Calculated properties

Task: estimate the r2SCAN+rVV10 result for a 2-atom Fe cluster on α-cristobalite SiO2(101) with 4.9 single silanols per nm² (lowest flat-lying form) (remark: may include a change of the surface itself).
Answer: minimum Fe–Fe distance within the cluster 2.09 Å, distance to the nearest surface O atom 2.11 Å, sum of the Bader charges of the cluster atoms 0.20 e, net Hirshfeld spin moment of the cluster 6.1 Bohr magnetons and cluster–support adhesion energy, E_adh (gas-phase cluster fixed in the adsorbed geometry as reference, positive for binding) 0.92 eV